Computed values

S on O's site next to interstitial H in β-Ga2O3 (C2/m) (charge +1, at a 3-fold site of O, C1 symmetry) was studied in r2SCAN meta-GGA (remark: the structure may be metastable in r2SCAN), where its bond length r(H–O) in the defect centre equals 0.978 angstrom, its H···O distance from the defect H atom to the nearest acceptor it points toward equals 2.443 angstrom and its net μ_spin equals 0 Bohr magnetons.

The H-Sc pair (Hᵢ–Sc_Hf) in baddeleyite-type HfO₂ (C1 geometry, q = 0) was studied in RPBE at r²SCAN's lattice, where its bond length r(H–O) in the defect centre equals 0.991 angstrom and its H···O distance from the defect H atom to the nearest acceptor it points toward equals 1.799 angstrom.

Within RPBE at r²SCAN's lattice, B on Si's site next to interstitial H in Si2N2O (Cmc21) (charge 0, C1 symmetry) is found to have a bond length r(H–O) in the defect centre of 0.968 angstrom, a H···N distance from the defect H atom to the nearest acceptor it points toward of 2.543 angstrom and a mean separation of the defect's boron atom from 3 neighbouring nitrogen atoms of 1.491 angstrom.

Within r2SCAN meta-GGA, a vacancy of Sn next to interstitial H in rutile SnO2 (P42/mnm) (charge -3, C1 but nearly Cs symmetry) (remark: further local modes may be missing) is found to have a bond length r(H–O) in the defect centre of 0.982 angstrom, a H···O distance from the defect H atom to the nearest acceptor it points toward of 2.358 angstrom and a net μ_spin of 0 Bohr magnetons.

Sn on Si's site next to interstitial H in alpha-quartz SiO2 (P3221) (charge -1, C1 symmetry) was studied in PBEsol at r²SCAN's lattice, where its length of the H–O bond at the defect center in a supercell of 72 lattice sites with single-k-point sampling equals 1.016 angstrom and its H···O separation between the defect's hydrogen atom and the nearest acceptor it points towards in the 72-site cell with a single k-point equals 1.476 angstrom.

Interstitial H next to interstitial O in monoclinic ZrO2 (P21/c) (charge +1, at a 3-fold site of O, C1 symmetry) was studied in RPBE at r²SCAN's lattice, where its bond length r(H–O) in the defect centre equals 0.979 angstrom, its H···O distance from the defect H atom to the nearest acceptor it points toward equals 1.936 angstrom and its d(O–O) at the defect equals 1.497 angstrom.

Within HSE06 at r²SCAN's lattice, interstitial H in HfZrO4 (Pc) (polar orthorhombic phase, Hf and Zr in alternate (001) planes, charge +1, C1 symmetry) is found to have a bond length r(H–O) in the defect centre of 0.970 angstrom and a H···O distance from the defect H atom to the nearest acceptor it points toward of 1.992 angstrom.

Within r2SCAN meta-GGA, the H-Cu pair (Hᵢ–Cu_Zn) in wurtzite ZnO (Cs-symmetric defect, net charge +1) is found to have a bond length r(H–O) in the defect centre of 0.973 angstrom, a H···O distance from the defect H atom to the nearest acceptor it points toward of 2.517 angstrom and a net μ_spin of 1 Bohr magnetons.

A vacancy of Ga next to interstitial H in InGaZnO4 (P2/m) (Ga and Zn ordered in rows, charge -2, Cs symmetry) was studied in RPBE at r²SCAN's lattice, where its bond length r(H–O) in the defect centre equals 0.993 angstrom and its H···O distance from the defect H atom to the nearest acceptor it points toward equals 1.948 angstrom.

C on Al's site next to interstitial H in alpha-Al2O3 (R-3c) (charge +2, C1 symmetry) was studied in r2SCAN meta-GGA (remark: may depend on the cell's size and k-points), where its bond length r(H–O) in the defect centre equals 1.011 angstrom, its H···O distance from the defect H atom to the nearest acceptor it points toward equals 1.629 angstrom, its mean separation of the defect's carbon atom from 3 neighbouring oxygen atoms equals 1.289 angstrom and its net μ_spin equals 0 Bohr magnetons.

The H-Zn pair (Hᵢ–Zn_In) in c-In₂O₃ (C1 geometry, q = 0) was studied in RPBE at r²SCAN's lattice, where its bond length r(H–O) in the defect centre equals 1.019 angstrom and its H···O distance from the defect H atom to the nearest acceptor it points toward equals 1.584 angstrom.